Computed values

At the HSE06-D3//r2SCAN+rVV10 level, CF2 on fluorinated anatase TiO2(101), 5.2 terminal + 5.2 bridging F per nm² (0.86 intact molecules per nm²) (remark: not checked against measurements; at best metastable, as a reacted form is lower in r2SCAN+rVV10) shows an adsorption energy (negative if bound) of -0.11 eV. At the r2SCAN+rVV10 level, one Ir atom on free-standing monolayer 1H-MoSe2 with a vacancy of one Mo and all its six Se neighbours (remark: not checked against measurements; the empty opening is metastable; the atom falls into the opening, which then holds it; a hop in from further out wasn't calculated; leaving the opening costs more) shows a cross-layer diffusion barrier starting at the landing site of 0.00 eV. According to HSE06-D3(BJ)//r2SCAN+rVV10, SiH4 adsorbed on amorphous Si2N2O substrate exposing 1.7 NH2, 3.4 OH and 3.4 NH sites per square nanometer (supercell area of 1.18 nm²) (remark: not checked against measurements; one patch of a glass that a learned potential made; the slab has a lower form) has a non-dissociative adsorption energy (negative if bound) of -0.35 eV. At the transition-state theory on optB88-vdW//r2SCAN+rVV10 level, the reaction O-[C3H9Si]* + MoOF4 → O-MoOF3* + [C3H9Si]F at a full inhibitor layer of (dimethylamino)trimethylsilane (bound by SiMe3(NMe2) + H* → SiC3H9* + C2H7N; 2.8 per nm²) on amorphous SiO2 with 4.1 OH per nm² (1.45 nm² cell, gas at 10 Pa) (remark: not checked against measurements; an unconfirmed saddle; one patch of a glass that a learned potential made; the slab has a lower form; with estimated vibrations) shows an activation energy for reaction out of the adsorbed state from the Arrhenius equation at 400 °C of 1.15 eV, a lg(k/s⁻¹) for the reaction starting from the adsorbed state, 400 °C of 2.7, a log10 of the reverse rate constant in s⁻¹ at 400 °C of 2.0 and a log10 of the reaction probability at 400 °C of -10.0. According to B2GP-PLYP-D3(BJ)//ωB97X-D3(BJ), vapor-phase TaF2(NH2) splitting into neutral TaF2 and NH2 fragments (remark: not checked against measurements; a ground state's spin is unsure) has a bond dissociation energy at 0 K of 4.57 eV. According to B2GP-PLYP-D3(BJ)//ωB97X-D3(BJ), the reaction ReO2Br(g) → ReO2(g) + Br(g) (remark: not checked against measurements) has a bond dissociation energy at 0 K of 4.38 eV. At the r2SCAN+rVV10 level, a Cl atom (bonded to Si of the surface) of reacted ClF3 (split into Cl (on Si) and 3 × F (on Si)) on Si0.5Ge0.5(100)-(2×1), with one H on each dimer atom (coverage 0.82 per nm²) (remark: one random arrangement of the alloy; other products may be lower) shows a Cl–Si bond length to the surface of 2.07 Å and a height h above the top non-H atom of the adsorbate-free slab of 2.2 Å. According to LC-ωPBE-D3(BJ)/SMD//B3LYP-D4, the aqueous-phase reaction between CH3C(O)OOH and Si(GeH3)2(OSiH3)2 forming CH3COOH and Si(GeH3)(OGeH3)(OSiH3)2 (in pure water, 1 M undissociated molecules, continuum solvation only) (remark: checked against only a few measurements) has a ΔG_rxn at 25 °C of -471.2 kJ mol⁻¹. According to HSE06 (relaxed in HSE06), interstitial O2 in amorphous Ga-Zn-O (Ga:Zn = 2:1) (void-adjacent site whose q = 0 configuration is triplet O2 with neither O metal-bound) (remark: a learned potential made the glass; not checked against measurements, and a related check on crystals missed; one site in one model) has an E_c − ε(0/2-) of 0.63 eV, an E_c − ε(0/-) of 0.54 eV and an E_c − ε(-/2-) of 0.72 eV. At the ωB97M-V/SMD//B3LYP-D4 level, the aqueous cleavage of the Si-O bond of Si(CH3)2(CH2OC(O)(C(CH3)(=CH2)))-OCH2CH3 by acid hydrolysis with H3O⁺ (3 additional explicit water molecules, 1 M etchant, associative mechanism) (remark: this method missed its lab check) shows a gas-phase electronic energy component of the Gibbs free energy of activation at 25 °C of -65.3 kJ mol⁻¹, a ΔΔG‡_solv (continuum model, 25 °C) of 68.5 kJ mol⁻¹, a zero-point energy contribution to the Gibbs free energy of activation at 25 °C of 4.1 kJ mol⁻¹, a thermal enthalpy component of the free energy barrier at 25 °C of -0.8 kJ mol⁻¹ and an entropy correction (-TΔS) to the Gibbs activation energy at 25 °C of 57.8 kJ mol⁻¹. According to RPBE//rev-vdW-DF2, the elementary step CH2NH* → CH2N* + H* on the Ru/Si-terminated (110) surface of RuSi in the CsCl structure type (remark: not checked against measurements) has an energy of reaction with all species adsorbed separately of -0.20 eV. According to r2SCAN+rVV10, a freestanding (101)-oriented HfO2 thin film 8 cation layers thick, cut from the ferroelectric orthorhombic Pca2_1 phase (polar direction c, O → 2 Cl exchanges at a density of 1 per 36 Å² per surface, face signs follow the as-cut polarization) (remark: not checked against measurements; the film left that phase as it relaxed, and what it became depends on the search) has a mean bond length of Cl bound to 1 cation (at the polarization's positive face) of 2.36 Å, a mean Bader charge of Cl bound to 1 cation (at the polarization's positive face) of -0.64 e, a mean cation–Cl bond length for 2-coordinate Cl on the positively polarized surface of 2.68 Å, a mean Bader charge of 2-coordinate chlorine at the positively polarised face of -0.69 e, a mean cation–O bond length for 3-coordinate O on the positively polarized surface of 2.08 Å and a mean Bader charge of 3-coordinate oxygen at the positively polarised face of -1.29 e.